First-principles data

When Si_{Ga} (next to 4 Cu, 4 Ga and 2 Pd) in Ga8Cu3Pd2 [Cmmm] (1 in 16) is calculated with DFT (PBEsol), the density of states within about 0.4 eV of the Fermi energy is 0.312 states/eV per atom.

When Al_{W} in beta-WP2 (25% Al) is calculated with HSE06 hybrid DFT, the density of states within about 0.4 eV of the Fermi energy is 0.220 states/eV per atom.

When a (110)-oriented NiCo2Fe4Mn3 surface [Pmmm] (8.0 Å film) is calculated with DFT (PBEsol) (remark: doubtful), the density of states within about 0.2 eV of the Fermi energy is 1.370 states/eV per atom, the near-EF spin polarization is -10.19 % and the highest spin magnetic moment among all atomic sites is 2.628 μB.

We ran r2SCAN meta-GGA on the (110) surface of Y3ScAg2 [P4/mmm] (10.1 Å film) and found that its surface energy γ is 1.03 J/m^2.

We ran PBEsol+DMFT on a (10-10)-oriented Sn3NiRh2La3 surface [P-62m] (19.4 Å film) and found that its largest persistent d-electron local moment in the paramagnet is 0.054 μB, its largest instantaneous d-shell magnetic moment is 1.175 μB and its mass enhancement m*/m is 1.065.

We ran r2SCAN meta-GGA on Ga substituting for Au in RhNiAuIn [F-43m] (1 in 8) and found that its energy of substitution is -1.43 eV.

We ran r2SCAN meta-GGA on the (100) surface of La3Ni2N3P2 [I4/mmm] (7.5 Å film) and found that its avg. NN distance rNN is 2.105 Å, its slab thickness between the outermost nuclei is 5.934 Å and its shortest interatomic distance d_min is 1.699 Å.

When a (001)-oriented Sc2YTe4 surface [C2/m] (6.4 Å film) is calculated with DFT (PBEsol), the surface energy γ is 0.95 J/m^2.

When an atomically thin sheet of In2S3 [Cm] (1 layer) is calculated with HSE06+D3, the cleaving energy is 0.22 J/m^2.

When V_{Pd}^× (site 2 of 4) in Pd9Nb2Y [P4/mmm] (24-atom cell, from the pure elements) is calculated with optB88-vdW (remark: doubtful: it includes the strain energy of another functional's geometry), the energy of formation is 1.86 eV.

When RuNiCaGe2 [I-4m2] is calculated with r2SCAN meta-GGA, the density of states within about 0.4 eV of the Fermi energy is 0.397 states/eV per atom.

When InWO4 [I4_1/a] is calculated with DFT (PBEsol), the density of states within about 0.4 eV of the Fermi energy is 0.388 states/eV per atom.

We ran r2SCAN+D3(BJ) on Ta_{Zr} (next to 1 S and 5 Se) in Zr2Hf2S3Se5 [Pm] (1 in 4) and found that its energy of substitution is 2.15 eV.

We ran WC on a (110)-oriented InMnTi2 surface [P4/mmm] (6.4 Å film) and found that its density of states within about 0.2 eV of the Fermi energy is 0.812 states/eV per atom.

We ran HSE06 hybrid DFT on a (11-20)-oriented Rh3Mn2Ge surface [P-3m1] (6.4 Å film) and found that its calculated electronic band gap is 0.00 eV.

We ran r2SCAN meta-GGA on the (110) surface of PdNiCu [I4mm] (9.4 Å film) and found that its surface energy γ is 1.81 J/m^2.

We ran r2SCAN meta-GGA on Zr3PdNiCuAl3 [P-6] and found that its V/N is 16.7 A^3/atom.

We ran DFT (PBEsol) on K_{Sr} in Rh2SrB2N [I4/mmm] (1 in 5) and found that its density of states within about 0.4 eV of the Fermi energy is 0.339 states/eV per atom.

When cubic La2O3 [Ia-3] is calculated with HSE06 hybrid DFT, the calculated width of the largest electronic gap close to EF is 4.925 eV and the calculated energy gap between occupied and unoccupied states is 4.925 eV. In experiments on La2O3 (C-form, Ia-3), the optical gap is 5.6 eV (film, onset of strong absorption, UV absorption edge).

When a (001)-oriented Ge2Si3 surface [C2/c] (12.4 Å film, hydrogen-capped) is calculated with r2SCAN meta-GGA, the calculated smallest valence-to-conduction band gap at the same k-point is 1.695 eV.

We ran DFT (PBEsol) on S_{i}^× in Zn4Mg3S2Se5 [R3m] (42-atom cell, from the pure elements) and found that its energy of formation is 1.00 eV.

When Al3ZnSc2 [R-3m] is calculated with DFT (PBEsol), the density of states within about 0.4 eV of the Fermi energy is 0.682 states/eV per atom.

When Mg_{Zn} in ZnCoBa2N [P4/mmm] (1 in 6) is calculated with PBEsol+DMFT, the largest persistent d-electron local moment in the paramagnet is 1.021 μB and the largest instantaneous d-shell magnetic moment is 1.800 μB.

We ran BEEF-vdW on Hg_{In} in InCu2Rh [P4/mmm] (1 in 8) (remark: doubtful: it includes the strain energy of another functional's geometry) and found that its energy of substitution is 1.03 eV.

When a (100)-oriented Li2KAs surface [Pmmn] (8.9 Å film) is calculated with MS2, the IP is 3.57 eV.

When O_{i}^× in Al6CuPd5 [P2/m] (24-atom cell) is calculated with r2SCAN meta-GGA, the density of states within about 0.4 eV of the Fermi energy is 0.245 states/eV per atom.

We ran DFT (PBEsol) on Pt_{Ir} (11-fold site) in Ir3Ta2Mg2 [R-3m] (1 in 12) and found that its energy of substitution is -0.15 eV.

We ran HSE06 hybrid DFT on V_{Ba}^× (next to 2 Se and 4 Te) in Ba4SeTe3 [Cmmm] (32-atom cell) and found that its calculated width of the largest electronic gap close to EF is 2.082 eV, its calculated energy gap between occupied and unoccupied states is 0.000 eV and its highest spin magnetic moment among all atomic sites is 0.554 μB.

We ran r2SCAN meta-GGA on Ga2AuAgZrMg2 [P2/m] and found that its V/N is 18.9 A^3/atom.

We ran DFT (PBEsol) on P substituting for Te in Cu2ZnSnSe3Te [Cm] (1 in 4) and found that its energy of substitution is 0.33 eV.

We ran HSE06 hybrid DFT on a neutral W-on-S antisite (site 1 of 5) in WMo2S5Te [P3m1] (63-atom cell) and found that its calculated width of the largest electronic gap close to EF is 0.660 eV and its calculated energy gap between occupied and unoccupied states is 0.137 eV.

We ran optB88-vdW on a (100)-oriented Zr2Y3CaN6 surface [C2/m] (21.3 Å film) and found that its density of states within about 0.2 eV of the Fermi energy is 0.142 states/eV per atom.